Calculated properties

## a-InGaZnO (In:Ga:Zn = 4:1:1), O atom (of a hydroxyl; neighbours In at 2.20 Å (which has 6 O), Zn at 2.23 Å (4 O), In at 2.33 Å (6 O); H at 0.974 Å; 0.97 Å from the defect) at interstitial H (charge +1; as a hydroxyl; nearest metals In at 2.6 Å, Zn at 2.6 Å, In at 2.7 Å, In at 2.8 Å and Ga at 3.2 Å)
r2SCAN results
remark: such values missed their lab check; a learned potential made the glass
quadrupole coupling C_Q of ¹⁷O: -5.87 MHz
field-gradient asymmetry η: 0.20

## amorphous In-Ga oxide (In:Ga = 1:2), O atom (bonded to 2 In and 2 Ga; 3.62 Å from the defect) at interstitial H (charge +1; as a hydroxyl; nearest metals Ga at 2.3 Å, In at 2.5 Å, Ga at 2.7 Å, Ga at 2.8 Å and In at 3.1 Å)
LAK on r²SCAN geometries results
remark: such values missed their lab check; a learned potential made the glass
quadrupole coupling C_Q of ¹⁷O: 2.58 MHz

## low-density non-crystalline InGaZnO4 (mass density 5.53 g/cm³), O atom (bonded to 2 In and 2 Zn; 3.02 Å from the defect) at an O vacancy holding one H (charge +1; as H on metal; the missing O was bonded to 1 In and 2 Ga; nearest metals Ga at 1.7 Å, In at 2.2 Å, Ga at 2.5 Å, Zn at 3.0 Å and Ga at 3.5 Å)
LAK on r²SCAN geometries results
remark: such values missed their lab check; a learned potential made the glass
quadrupole coupling C_Q of ¹⁷O: -4.05 MHz

## amorphous Ga2O3 (a-Ga2O3), O atom (bonded to 3 Ga; 2.96 Å from the defect) at an O vacancy (charge +2; the missing O was bonded to 3 Ga; nearest metals Ga at 2.1 Å, Ga at 2.1 Å, Ga at 2.3 Å, Ga at 2.7 Å and Ga at 3.1 Å)
HSE06 on r²SCAN geometries results
remark: such values missed their lab check; a learned potential made the glass
quadrupole coupling C_Q of ¹⁷O: 6.23 MHz

## a-InGaZnO (In:Ga:Zn = 1:3:2), O atom (bonded to 2 Ga and 1 Zn at 1.84 to 2.00 Å), undefected host, quenched structure no. 3
r²SCAN with semicore states results
remark: such values missed their lab check; a learned potential made the glass
quadrupole coupling C_Q of ¹⁷O: 4.55 MHz

## amorphous In-Ga-Zn oxide (In:Ga:Zn = 1:2:1), O atom (bonded to 2 In and 1 Ga; 2.57 Å from the defect) at an O vacancy holding two H (charge 0; as two H on metals; the missing O was bonded to 1 In, 2 Ga and 1 Zn; nearest metals Ga at 1.8 Å, Ga at 2.1 Å, In at 2.1 Å, Zn at 2.6 Å and Zn at 3.6 Å)
LAK on r²SCAN geometries results
remark: such values missed their lab check; a learned potential made the glass
quadrupole coupling C_Q of ¹⁷O: 4.73 MHz

## a-InGaZnO (In:Ga:Zn = 10:1:1), O atom (bonded to 2 In and 1 Ga; 3.73 Å from the defect) at an O vacancy (charge 0; the missing O was bonded to 4 In; nearest metals In at 1.7 Å, In at 2.3 Å, In at 2.6 Å, In at 2.7 Å and Ga at 3.4 Å)
r2SCAN results
remark: such values missed their lab check; a learned potential made the glass; it may ionize in a larger cell
quadrupole coupling C_Q of ¹⁷O: 4.40 MHz
field-gradient asymmetry η: 0.46

## amorphous In2O3 (a-In2O3), O atom (bonded to 4 In at 2.08 to 2.40 Å), undefected host, quenched structure no. 1
HSE06 on r²SCAN geometries results
remark: such values missed their lab check; a learned potential made the glass
quadrupole coupling C_Q of ¹⁷O: 4.21 MHz

## a-InGaZnO (In:Ga:Zn = 1:4:1), O atom (bonded to 3 Ga and 1 Zn; to 3 Ga without the defect; 3.38 Å from the defect) at an O vacancy (charge 0; the missing O was bonded to 1 In and 2 Ga; nearest metals In at 1.1 Å, Ga at 1.5 Å, Ga at 3.2 Å, Ga at 3.3 Å and Ga at 3.4 Å)
r2SCAN results
remark: such values missed their lab check; a learned potential made the glass; includes a lasting rearrangement of the glass
quadrupole coupling C_Q of ¹⁷O: -2.47 MHz
field-gradient asymmetry η: 0.54

## amorphous gallium zinc oxide with an atomic Ga:Zn ratio of 5:1, O atom (bonded to 2 Ga and 1 Zn at 1.80 to 2.11 Å), undefected host, quenched structure no. 2
LAK on r²SCAN geometries results
remark: such values missed their lab check; a learned potential made the glass
quadrupole coupling C_Q of ¹⁷O: -3.90 MHz

## a-InGaZnO (In:Ga:Zn = 3:1:1), O atom (bonded to 2 In and 1 Ga; 2.05 Å from the defect) at interstitial H (charge -1; as a hydroxyl; nearest metals In at 2.7 Å, In at 2.8 Å, In at 2.9 Å, In at 3.0 Å and Zn at 3.1 Å)
HSE06 on r²SCAN geometries results
remark: such values missed their lab check; a learned potential made the glass; metals trap two of the electrons, and in HSE06 such forms are almost never as stable as charge +1; includes a lasting rearrangement of the glass
quadrupole coupling C_Q of ¹⁷O: 4.10 MHz

## a-InGaZnO (In:Ga:Zn = 1:1:2), O atom (bonded to 1 In and 2 Zn; 3.97 Å from the defect) at interstitial H (charge +1; as a hydroxyl; nearest metals Zn at 2.4 Å, Zn at 2.6 Å, Zn at 2.9 Å, In at 2.9 Å and In at 3.4 Å)
HSE06 on r²SCAN geometries results
remark: such values missed their lab check; a learned potential made the glass
quadrupole coupling C_Q of ¹⁷O: 5.13 MHz

## amorphous indium zinc oxide with an atomic In:Zn ratio of 1:1, O atom (bonded to 2 In and 2 Zn at 2.00 to 2.33 Å), undefected host, quenched structure no. 1
r2SCAN results
remark: such values missed their lab check; a learned potential made the glass
quadrupole coupling C_Q of ¹⁷O: 1.83 MHz
field-gradient asymmetry η: 0.83

## a-InGaZnO (In:Ga:Zn = 1:3:6), O atom (bonded to 2 Ga and 2 Zn; 3.84 Å from the defect) at interstitial H (charge +1; as a hydroxyl; nearest metals Zn at 2.4 Å, Zn at 2.5 Å, Zn at 2.5 Å, Zn at 2.6 Å and Ga at 2.8 Å)
r2SCAN results
remark: such values missed their lab check; a learned potential made the glass
quadrupole coupling C_Q of ¹⁷O: -2.25 MHz
field-gradient asymmetry η: 0.42

## a-InGaZnO (In:Ga:Zn = 4:2:3), O atom (bonded to 3 In; 3.95 Å from the defect) at an O vacancy holding two H (charge +2; as one H on metal and a hydroxyl; the missing O was bonded to 4 In; nearest metals In at 2.1 Å, In at 2.3 Å, In at 2.6 Å, In at 2.6 Å and In at 3.3 Å)
HSE06 on r²SCAN geometries results
remark: such values missed their lab check; a learned potential made the glass
quadrupole coupling C_Q of ¹⁷O: 2.90 MHz

## amorphous In-Ga oxide (In:Ga = 1:1), O atom (bonded to 2 In and 1 Ga; 3.68 Å from the defect) at interstitial H (charge +1; as a hydroxyl; nearest metals In at 2.7 Å, In at 2.7 Å, In at 2.7 Å, Ga at 3.0 Å and In at 3.3 Å)
LAK on r²SCAN geometries results
remark: such values missed their lab check; a learned potential made the glass
quadrupole coupling C_Q of ¹⁷O: 4.09 MHz

## a-InGaZnO (In:Ga:Zn = 2:2:1), O atom (bonded to 3 In and 1 Ga; 3.73 Å from the defect) at interstitial H (charge -1; as a hydroxyl; nearest metals Zn at 2.4 Å, Zn at 2.5 Å, In at 2.8 Å, In at 2.9 Å and In at 2.9 Å)
LAK on r²SCAN geometries results
remark: such values missed their lab check; a learned potential made the glass; metals trap two of the electrons, and in HSE06 such forms are almost never as stable as charge +1; includes a lasting rearrangement of the glass
quadrupole coupling C_Q of ¹⁷O: 1.04 MHz

## a-InGaZnO (In:Ga:Zn = 2:1:2), O atom (bonded to 3 In at 2.09 to 2.12 Å), undefected host, quenched structure no. 2
HSE06 on r²SCAN geometries results
remark: such values missed their lab check; a learned potential made the glass
quadrupole coupling C_Q of ¹⁷O: 4.67 MHz

## a-InGaZnO (In:Ga:Zn = 2:1:1), O atom (bonded to 3 In and 1 Ga; 3.88 Å from the defect) at an O vacancy (charge +2; the missing O was bonded to 3 In and 1 Zn; nearest metals In at 2.2 Å, In at 2.2 Å, In at 2.4 Å, Zn at 2.9 Å and In at 3.6 Å)
LAK on r²SCAN geometries results
remark: such values missed their lab check; a learned potential made the glass; includes a lasting rearrangement of the glass
quadrupole coupling C_Q of ¹⁷O: 1.66 MHz

## amorphous indium zinc oxide with an atomic In:Zn ratio of 1:3, O atom (bonded to 1 In and 3 Zn at 1.96 to 2.08 Å), undefected host, quenched structure no. 1
r2SCAN results
remark: such values missed their lab check; a learned potential made the glass
quadrupole coupling C_Q of ¹⁷O: 2.77 MHz
field-gradient asymmetry η: 0.45